{"compound": "orthorhombic Au2HfIn3IrZr2", "space_group": "Amm2, No. 38", "method": "r2SCAN", "resistivity–mean free path product along the worst axis [×10⁻¹⁶ Ω m²]": 79.0}
{"compound": "Ag5Sn2Te7", "space_group": "C2", "method": "r2SCAN+rVV10", "resistivity–mean free path product along the worst axis [×10⁻¹⁶ Ω m²]": 69.5}
{"compound": "rhombohedral La2Rh3Si", "space_group": "R-3m, No. 166", "method": "r2SCAN", "resistivity–mean free path product along the worst axis [×10⁻¹⁶ Ω m²]": 16.7}
{"compound": "Ti5Nb5Si6", "space_group": "Amm2", "method": "r2SCAN", "resistivity–mean free path product along the worst axis [×10⁻¹⁶ Ω m²]": 41.7}